rev-vdW-DF2 predicts that bismuth sulfobromide in P3̄m1 has a sliding energy barrier of 1.16 meV Å⁻² and a sliding energy barrier (higher value if there are two interlayer gaps) of 2.48 meV Å⁻².

r2SCAN+rVV10 gives WMoSe4 in Ama2 a sliding energy barrier of 0.21 meV Å⁻² and a sliding energy barrier (higher value if there are two interlayer gaps) of 0.21 meV Å⁻².